{"formula": "MnTl12", "sg": "Im-3", "xc": "DFT-PBEsol", "C44 [GPa]": 7.01, "maximum spin magnetic moment on a single atom [μ_B]": 4.209, "polycrystalline Poisson's ratio ν (Hill average)": 0.401, "longitudinal sound speed in the polycrystalline material [km/s]": 2.012, "transverse acoustic velocity vT in polycrystalline form [km/s]": 0.817, "elastic-constant Debye temperature TD [K]": 91.27}
{"formula": "cubic PdMn7", "sg": "Fm-3m, #225", "xc": "HISS", "remark": "doubtful", "mean atomic volume [Å³ per atom]": 18.0}
{"formula": "L11 PtPd", "sg": "R-3m", "xc": "DFT-PBEsol", "mean atomic volume [Å³ per atom]": 14.7}
{"formula": "Ag4Zn2InGa", "sg": "Cmmm", "case": "+1.5% uniaxial strain along [001]", "xc": "DFT-r2SCAN", "electronic DOS in a window of about ±0.2 eV centered on the Fermi energy [states/eV per atom]": 0.272, "strain energy per atom [meV/atom]": 0.583, "σ_uniaxial (tensile > 0) [GPa]": 0.726}
{"formula": "orthorhombic Hg6STe5", "sg": "C222, #21", "xc": "Stillinger-Weber (force field)", "mean atomic volume [Å³ per atom]": 32.1}
{"formula": "trigonal ScInCu2O4", "sg": "P-3m1, #164", "case": "1:1 superlattice", "xc": "DFT-PBEsol", "Tr(κL)/3 at 300 K [W/m·K]": 18.49, "lattice thermal conductivity perpendicular to the c axis at 300 K [W/m·K]": 17.88, "lattice thermal conductivity parallel to c (300 K) [W/m·K]": 19.73, "average lattice thermal conductivity of the isotopically pure crystal at 300 K [W/m·K]": 18.85}
{"formula": "tetragonal BeIn2SiN4", "sg": "I-42m, #121", "xc": "DFT-HSE06", "calculated bandgap energy [eV]": 2.53}
{"formula": "Li2TaNbO6", "sg": "Imm2", "xc": "HISS", "calculated direct band gap [eV]": 4.937}